Simulation summary

1. amorphous Si$_3$N$_4$ with surface densities of 4.3 NH$_2$ and 4.3 NH per nm², reaction [C6H5O]* + Ru(EtCp)2 → EtCp* + [C6H5O]Ru(EtCp) (Ru(EtCp)2 = bis(ethylcyclopentadienyl)ruthenium) at a full inhibitor layer of phenol (bound by phenol → C6H5O* + H*; 1.7 per nm²), 1.16 nm² cell, gas at 10 Pa: transition-state theory on r2SCAN+rVV10 (remark: not checked against measurements; from a constrained structure, not a true saddle; its edge-sharing tetrahedra may be unusually reactive; one patch of a glass that a learned potential made; the final products' energy is unknown; the slab has a lower form; with estimated vibrations) lg(r$_{net}$ / s⁻¹) per site, competing pathways excluded, T = 150 °C -56.3, lg(r$_{net}$ / s⁻¹) per site, competing pathways excluded, T = 250 °C -45.8, lg(r$_{net}$ / s⁻¹) per site, competing pathways excluded, T = 350 °C -38.7
2. amorphous SiO$_2$ with 4.1×10¹⁴ OH/cm², reaction O-H* + HfCl4 → O-HfCl3* + HCl at a full inhibitor layer of (tert-butyl)(dimethylamino)dimethylsilane (bound by SiMe2(tBu)(NMe2) + H* → SiC6H15* + C2H7N; 2.1 per nm²), less one molecule per cell,, 1.45 nm² cell, gas at 10 Pa: transition-state theory on r2SCAN+rVV10 (remark: not checked against measurements; one patch of a glass that a learned potential made; the slab has a lower form; with estimated vibrations) lg(r$_{net}$ / s⁻¹) per site, competing pathways excluded, T = 150 °C 4.2, lg(r$_{net}$ / s⁻¹) per site, competing pathways excluded, T = 250 °C 4.1, lg(r$_{net}$ / s⁻¹) per site, competing pathways excluded, T = 350 °C 3.8